- FeRh4Pt5 (Pmmm): DFT-r2SCAN mean Bader charge (Fe) 0.86 e, mean Bader charge (Rh) 0.17 e, mean Bader charge (Pt) -0.31 e
- HfNi₁₁P (C2/m, #12): DFT-r2SCAN mean Bader charge (Hf) 1.87 e, mean Bader charge (Ni) -0.13 e, mean Bader charge (P) -0.44 e
- BiMg₂O₂(AsO₄) (Cmcm, #63): DFT-r2SCAN mean Bader charge (Bi) 1.90 e, mean Bader charge (Mg) 1.77 e, mean Bader charge (As) 2.87 e, mean Bader charge (O) -1.38 e
- Tl2HgTcCl8 (P-1): r2SCAN+rVV10 mean Bader charge (Tl) 0.78 e, mean Bader charge (Hg) 0.88 e, mean Bader charge (Tc) 1.71 e, mean Bader charge (Cl) -0.52 e
- WSe2 (C2/m): r2SCAN+rVV10 mean Bader charge (W) 1.14 e, mean Bader charge (Se) -0.57 e
- Sr₂Pt₂Ga (Immm, #71): DFT-r2SCAN mean Bader charge (Sr) 1.34 e, mean Bader charge (Pt) -1.36 e, mean Bader charge (Ga) 0.05 e
- Ni₅Ga₃Sn₂ (Cmcm, #63): DFT-r2SCAN mean Bader charge (Ni) -0.36 e, mean Bader charge (Ga) 0.32 e, mean Bader charge (Sn) 0.42 e
- AgPdAuF₆ (P4₂nm, #102): DFT-r2SCAN mean Bader charge (Ag) 0.94 e, mean Bader charge (Pd) 1.71 e, mean Bader charge (Au) 0.97 e, mean Bader charge (F) -0.60 e